Calculated properties

When HfZr2PbO8 (I-42m) (at 5 GPa) is calculated with mTASK, the calculated smallest direct gap is 3.314 eV.

When ordered Na0.5Li1.5BF5 (C2/m) (+1% isotropic strain within the (001) plane) is calculated with HSE06, the calculated smallest direct gap is 9.570 eV, the energy relative to the unstrained cell is 0.607 meV/atom and the mean in-plane stress, positive in tension is 0.876 GPa.

When Na3BiS4 (I-43m) (keeping the Na3SbS4 lattice) is calculated with r²SCAN+D3(BJ), the calculated smallest direct gap is 1.300 eV.

When LuBrI2 (P2_1/m) (keeping the LaBrI2 lattice) is calculated with vdW-DF-cx, the calculated smallest direct gap is 2.364 eV.

When AlSb (aluminum antimonide) (P4_2/mnm) is calculated with r²SCAN, the calculated smallest direct gap is 1.305 eV. Experimentally, AlSb (F-43m) has a smallest direct gap of 2.22 eV (single crystal, 300 K, p-type, electroreflectance).

We ran HSE06 on BeCuAgGeS4 (I-4) and found that its calculated smallest direct gap is 1.711 eV.

We ran r²SCAN on RbInO2 (R-3m) (+3% uniaxial strain along [0001], other dimensions held) and found that its calculated smallest direct gap is 2.722 eV.

When ordered Cd0.25Hg0.5Zn0.25Te0.25S0.75 (Amm2) (+6.75% shear deformation between [010] and [001]) is calculated with B1WC, the calculated smallest direct gap is 0.819 eV.

When TlK4CuO2S (P4/mmm) is calculated with MS-B86bl, the calculated smallest direct gap is 1.566 eV.

When scheelite calcium tungstate (at 12 GPa) is calculated with r²SCANh, the calculated smallest direct gap is 5.357 eV.

When spinel ZnGa2O4 (Fd-3m) (+1.5% uniaxial strain along [110]) is calculated with B1WC, the calculated smallest direct gap is 4.184 eV.

We ran HISS on ordered In0.8Al0.2P0.2As0.8 (Imm2) and found that its calculated smallest direct gap is 1.335 eV and its hole mass (harmonic mean over directions) is 0.175 m_e.